Computed values

1. Ni2NbSn (Fm-3m), (100) surface, ending in half a plane of Ni over NbSn: r²SCAN vacuum work function 4.7 eV
2. V4As3 (C2/m), (001) surface, ending in As over V and As: r²SCAN vacuum work function 4.4 eV
3. BaCaAg2Sb2 (P-3m1), (10-12) surface, ending in Sb over Ag: r2SCAN+rVV10 vacuum work function 3.4 eV
4. PtGaCrO6 (P42nm), (100) surface, ending in 3 O over PtGaCr: r²SCAN vacuum work function 6.6 eV
5. Ba₂CePtO₆(1 1 0) surface (Fm3̄m), outermost layer 2 O, subsurface Ba₂CePtO₂: r²SCAN vacuum work function 5.5 eV
6. Ti3SiN (Cmcm), (001) surface, ending in Ti over N: r²SCAN vacuum work function 3.6 eV
7. Ca₂Zn₃Ga₄Ge(1 1 2) surface (P4̄m2), outermost layer ZnGa, subsurface Ca₂ZnGa₂Ge: r²SCAN vacuum work function 3.9 eV
8. Sc5S7 (C2/m), (101) surface, ending in S over S, S and Sc: r²SCAN vacuum work function 4.4 eV
9. Y₃Zr₃CuTe₂(0001) surface (P6̄2m), outermost layer Y₃Cu, subsurface Zr₃Te₂: r²SCAN vacuum work function 3.1 eV
10. eta-Nb3Fe3N (Fd-3m), (110) surface, ending in half a plane of Fe over Nb2Fe3N: r²SCAN vacuum work function 3.8 eV
11. SrMnNiP₂(1 0 3) surface (I4̄m2), outermost layer Ni, subsurface P: r²SCAN vacuum work function 3.9 eV
12. La₉Al₃O₂(101̄1) surface (P3̄m1), outermost layer La₆O₂, subsurface La₃Al₃: r²SCAN vacuum work function 2.8 eV